Calculated properties

| Formula | Case | Method | Remark | Result |
|---|---|---|---|---|
| Si₀.₅Ge₀.₅/Si(111) heterojunction with Sb on an interfacial Ge or Si site | 1.95·10¹⁴ at./cm² | r2SCAN | the alloy is an ordered stand-in | energy change on moving the impurity from the main interface site to a substitutional site in the silicon interior -0.01 eV; relative energy ΔE (Si site, Si atomic layer 6, main interface site = 0) -0.01 eV; energy difference ΔE (substitutional site in the 3rd Si atomic plane minus main interfacial site) 0.00 eV; relative energy (Si site in the 2nd Si atomic layer vs. main interface site) 0.01 eV; site energy w.r.t. the main interface site (substitutional, 1st Si atomic layer) 0.01 eV; site energy when replacing silicon in the interior of Si₀.₅Ge₀.₅, with the main interface site taken as zero 0.12 eV |
| Sb in place of N at the interface of Pd(001) on GaN(0001) | 1.42×10¹⁴ per cm² | r2SCAN | a lone dopant may differ; an idealized interface; this method failed its lab check on Si and Ge | site energy when replacing nitrogen in the interior of GaN, with the main interface site taken as zero 5.58 eV; energy at the N site in the sixth atomic layer of GaN relative to the main interface site 5.46 eV; total energy with the impurity replacing N in the fourth atomic layer of GaN minus that with it at the main interface site 5.11 eV; energy of the dopant on an interfacial N site with respect to the main interface site 0.00 eV; energy for N-site substitution in the second GaN atomic layer with respect to the main interfacial site 1.50 eV |
| Si₀.₅Ge₀.₅/Si(001) heterojunction with Ga on an interfacial Ge or Si site | 1.69·10¹⁴ at./cm² | r2SCAN | the alloy is an ordered stand-in | energy for Si-site substitution in the second Si₀.₅Ge₀.₅ atomic layer with respect to the main interfacial site 0.00 eV; site energy when replacing germanium in the interior of Si₀.₅Ge₀.₅, with the main interface site taken as zero 0.00 eV; site energy when replacing silicon in the interior of Si₀.₅Ge₀.₅, with the main interface site taken as zero -0.06 eV |
| Sn_Si substitutional impurity at the CoSi₂(001)∥Si(001) interface, half-monolayer Co structure | 1.69·10¹⁴ at./cm² | HSE06 | the contact is strongly strained; an idealized interface; the same calculation in r2SCAN failed its lab check | energy change on moving the impurity from the main interface site to a substitutional site in the silicon interior 0.34 eV; energy difference ΔE (substitutional site in the 3rd Si atomic plane minus main interfacial site) 0.22 eV; energy for Si-site substitution in the second CoSi₂ atomic layer with respect to the main interfacial site -0.02 eV; site energy when replacing silicon in the interior of CoSi₂, with the main interface site taken as zero 1.15 eV |
| Ge replacing Si at the interface between Si(110) and SiO₂, graded interface structure | 1.59·10¹⁴ at./cm² | r2SCAN | energies inside the oxide are probably several eV too high; an idealized interface; this method failed its lab check | energy change on moving the impurity from the main interface site to a substitutional site in the silicon interior 0.11 eV; E(Si site, 5th atomic layer of Si) − E(main interface site) 0.11 eV; site energy w.r.t. the main interface site (substitutional, 1st Si atomic layer) 0.71 eV; relative energy (Si site in the 2nd Si atomic layer vs. main interface site) 0.00 eV; site energy when replacing oxygen in the interior of SiO₂, with the main interface site taken as zero 2.99 eV; site energy when replacing silicon in the interior of SiO₂, with the main interface site taken as zero 3.97 eV |
| Pt in place of Ni at the interface of NiSi(100) on Si(111) | 1.3×10¹⁴ per cm² | HSE06 | the contact is strongly strained; an idealized interface; the same calculation in r2SCAN failed its lab check | impurity energy on the Ni sublattice in the first atomic plane of NiSi, referenced to the principal interfacial site 0.00 eV; site energy when replacing nickel in the interior of NiSi, with the main interface site taken as zero 0.62 eV |
| substitutional Tl on the Si site at the GaP/Si(001) interface | 1.69·10¹⁴ at./cm² | r2SCAN | - | energy change on moving the impurity from the main interface site to a substitutional site in the silicon interior 0.61 eV; ΔE (substituting for Si in Si atomic layer 7, with respect to the main interfacial site) 0.61 eV; energy difference ΔE (substitutional site in the 3rd Si atomic plane minus main interfacial site) 0.62 eV; relative energy (Si site in the 2nd Si atomic layer vs. main interface site) 0.51 eV; site energy w.r.t. the main interface site (substitutional, 1st Si atomic layer) 0.00 eV |
| (0001)-oriented Er₃Si₅ contact on (111)-oriented silicon, with arsenic substituted for silicon at the interface | 1.3·10¹⁴ at./cm² | HSE06 | a lone dopant may differ; an idealized interface; the same calculation in r2SCAN failed its lab check | energy change on moving the impurity from the main interface site to a substitutional site in the silicon interior 0.88 eV; energy difference ΔE (substitutional site in the 3rd Si atomic plane minus main interfacial site) 0.76 eV; energy for Si-site substitution in the second Er₃Si₅ atomic layer with respect to the main interfacial site 0.00 eV; site energy when replacing silicon in the interior of Er₃Si₅, with the main interface site taken as zero -0.52 eV |